According to r2SCAN, wulfenite (MoPbO4) in I41/a has a conduction-band density of states effective mass of 4.66 m0, a lightest principal electron mass of 0.80 m0, a m*e along the heaviest axis of 18.15 m0, a CB to CB+1 separation ΔE at the CBM k-point of 0.63 eV, a m*_DOS,h of 4.59 m0 and a mh* along the lightest direction of 1.22 m0.
At the r2SCAN level, In4Zn2Sr3P6 in R-3m shows a conduction-band density of states effective mass of 0.34 m0, a lightest principal electron mass of 0.153 m0, a m*e along the heaviest axis of 5.203 m0, a CB to CB+1 separation ΔE at the CBM k-point of 0.41 eV, a m*_DOS,h of 0.357 m0 and a mh* along the lightest direction of 0.113 m0.
According to r²SCAN+rVV10, SnCd3Se5 in P1 has a conduction-band density of states effective mass of 0.13 m0, a lightest principal electron mass of 0.13 m0, a m*e along the heaviest axis of 0.16 m0, a CB to CB+1 separation ΔE at the CBM k-point of 2.44 eV, a m*_DOS,h of 1.05 m0 and a mh* along the lightest direction of 0.26 m0.
According to r2SCAN, CdSb2O6 in P-31m has a conduction-band density of states effective mass of 0.27 m0, a lightest principal electron mass of 0.26 m0, a m*e along the heaviest axis of 0.31 m0, a CB to CB+1 separation ΔE at the CBM k-point of 4.15 eV, a m*_DOS,h of 12.72 m0 and a mh* along the lightest direction of 1.85 m0.
According to r²SCAN+D4, IrTe6I3 in R-3c has a conduction-band density of states effective mass of 0.71 m0, a minimum interband spacing to the next-higher band over near-edge electron states of 0.36 eV, a lightest principal electron mass of 0.17 m0, a m*e along the heaviest axis of 0.49 m0, a CB to CB+1 separation ΔE at the CBM k-point of 0.61 eV and a m*_DOS,h of 2.29 m0.
At the r2SCAN level, InAgP2Se6 in R3 shows a conduction-band density of states effective mass of 0.30 m0, a lightest principal electron mass of 0.18 m0, a m*e along the heaviest axis of 0.90 m0, a CB to CB+1 separation ΔE at the CBM k-point of 1.07 eV, a m*_DOS,h of 5.86 m0 and a mh* along the lightest direction of 1.31 m0.
At the r²SCAN+rVV10 level, AlPS4 in I222 shows a conduction-band density of states effective mass of 1.229 m0, a lightest principal electron mass of 0.678 m0, a m*e along the heaviest axis of 2.704 m0, a min[E_CB2(k) − E_CB1(k)] for k near the CBM of 1.44 eV, a m*_DOS,h of 3.087 m0 and a mh* along the lightest direction of 1.479 m0.
According to r2SCAN, InOCl in Pmmn has a conduction-band density of states effective mass of 0.35 m0, a lightest principal electron mass of 0.30 m0, a m*e along the heaviest axis of 0.44 m0, a CB to CB+1 separation ΔE at the CBM k-point of 2.71 eV, a m*_DOS,h of 6.17 m0 and a mh* along the lightest direction of 0.76 m0.
According to r²SCAN+rVV10, Cs2Sn2O3 in P21 has a conduction-band density of states effective mass of 0.86 m0, a lightest principal electron mass of 0.50 m0, a m*e along the heaviest axis of 0.98 m0, a CB to CB+1 separation ΔE at the CBM k-point of 0.12 eV, a m*_DOS,h of 2.66 m0 and a mh* along the lightest direction of 1.01 m0.
According to r2SCAN, ZrSeS in P3m1 has a conduction-band density of states effective mass of 2.22 m0, a lightest principal electron mass of 0.53 m0, a m*e along the heaviest axis of 2.26 m0, a CB to CB+1 separation ΔE at the CBM k-point of 2.16 eV, a m*_DOS,h of 1.20 m0 and a mh* along the lightest direction of 0.28 m0.
At the r²SCAN+D4 level, Zn2SeCl2 in I-4m2 shows a conduction-band density of states effective mass of 0.31 m0, a minimum interband spacing to the next-higher band over near-edge electron states of 0.39 eV, a lightest principal electron mass of 0.23 m0, a m*e along the heaviest axis of 0.80 m0, a CB to CB+1 separation ΔE at the CBM k-point of 0.68 eV and a m*_DOS,h of 3.02 m0.
According to r2SCAN, BeGeN2 in Pmc21 has a conduction-band density of states effective mass of 0.31 m0, a lightest principal electron mass of 0.26 m0, a m*e along the heaviest axis of 0.37 m0, a CB to CB+1 separation ΔE at the CBM k-point of 0.46 eV, a m*_DOS,h of 1.46 m0 and a mh* along the lightest direction of 0.69 m0.
According to r2SCAN, SnHfSr2O6 in R-3 has a conduction-band density of states effective mass of 0.40 m0, a lightest principal electron mass of 0.39 m0, a m*e along the heaviest axis of 0.41 m0, a CB to CB+1 separation ΔE at the CBM k-point of 1.12 eV, a m*_DOS,h of 9.14 m0 and a mh* along the lightest direction of 2.32 m0.
According to r2SCAN, BiF3 in P63/mmc has a conduction-band density of states effective mass of 8.95 m0, a lightest principal electron mass of 1.82 m0, a m*e along the heaviest axis of 3.41 m0, a CB to CB+1 separation ΔE at the CBM k-point of 0.20 eV, a m*_DOS,h of 18.66 m0 and a mh* along the lightest direction of 0.62 m0.
According to r2SCAN, ilmenite SnCdO3 has a conduction-band density of states effective mass of 0.21 m0, a lightest principal electron mass of 0.21 m0, a m*e along the heaviest axis of 0.22 m0, a CB to CB+1 separation ΔE at the CBM k-point of 4.56 eV, a m*_DOS,h of 14.77 m0 and a mh* along the lightest direction of 2.06 m0.
According to r2SCAN, CuLaTeS in P21/c has a conduction-band density of states effective mass of 0.63 m0, a lightest principal electron mass of 0.23 m0, a m*e along the heaviest axis of 2.22 m0, a CB to CB+1 separation ΔE at the CBM k-point of 1.22 eV, a m*_DOS,h of 0.82 m0 and a mh* along the lightest direction of 0.49 m0.
At the r²SCAN+rVV10 level, GeP2 in P-421m shows a conduction-band density of states effective mass of 0.78 m0, a lightest principal electron mass of 0.26 m0, a m*e along the heaviest axis of 0.34 m0, a CB to CB+1 separation ΔE at the CBM k-point of 1.15 eV, a m*_DOS,h of 1.18 m0 and a mh* along the lightest direction of 0.22 m0.
At the r2SCAN level, ZnNaP in P4/nmm shows a conduction-band density of states effective mass of 0.50 m0, a lightest principal electron mass of 0.19 m0, a m*e along the heaviest axis of 4.48 m0, a CB to CB+1 separation ΔE at the CBM k-point of 0.48 eV, a m*_DOS,h of 2.06 m0 and a mh* along the lightest direction of 0.32 m0.
According to r²SCAN+rVV10, Sc4N2S3 in C2/m has a conduction-band density of states effective mass of 2.78 m0, a lightest principal electron mass of 0.50 m0, a m*e along the heaviest axis of 15.46 m0, a CB to CB+1 separation ΔE at the CBM k-point of 1.21 eV, a m*_DOS,h of 1.12 m0 and a mh* along the lightest direction of 0.32 m0.
According to r2SCAN, Fe7GaN8 in F-43m has a conduction-band density of states effective mass of 1.84 m0, a lightest principal electron mass of 1.78 m0, a m*e along the heaviest axis of 1.78 m0, a CB to CB+1 separation ΔE at the CBM k-point of 0.44 eV, a m*_DOS,h of 3.18 m0 and a mh* along the lightest direction of 1.54 m0.
At the r2SCAN level, BiTlTe2 in R-3m shows a conduction-band density of states effective mass of 0.15 m0, a r2SCAN conduction-band effective mass in the lightest direction of 0.13 m0, a maximum eigenvalue of the r2SCAN electron effective mass tensor of 0.27 m0, a CB to CB+1 separation ΔE at the CBM k-point of 0.62 eV, a m*_DOS,h of 0.47 m0 and a mh* along the lightest direction of 0.16 m0.
According to r²SCAN+rVV10, Ga2CaAs2 in P63/mmc has a conduction-band density of states effective mass of 0.525 m0, a lightest principal electron mass of 0.221 m0, a m*e along the heaviest axis of 0.268 m0, a CB to CB+1 separation ΔE at the CBM k-point of 0.19 eV, a m*_DOS,h of 0.181 m0 and a mh* along the lightest direction of 0.058 m0.
At the r²SCAN+rVV10 level, KSnP in P63mc shows a conduction-band density of states effective mass of 1.35 m0, a lightest principal electron mass of 0.30 m0, a m*e along the heaviest axis of 0.69 m0, a CB to CB+1 separation ΔE at the CBM k-point of 0.48 eV, a m*_DOS,h of 1.41 m0 and a mh* along the lightest direction of 0.19 m0.
At the r2SCAN level, GeCl2 in C2/c shows a conduction-band density of states effective mass of 1.10 m0, a lightest principal electron mass of 0.40 m0, a m*e along the heaviest axis of 4.71 m0, a CB to CB+1 separation ΔE at the CBM k-point of 0.26 eV, a m*_DOS,h of 0.68 m0 and a mh* along the lightest direction of 0.39 m0.